TiNbN2 (I41/amd)
functional: PBEsol+DMFT
maximum long-time d-shell magnetic moment in the paramagnetic phase: 0.097 μB
maximum short-time (τ = 0) d-shell moment: 1.590 μB
mass enhancement factor: 1.159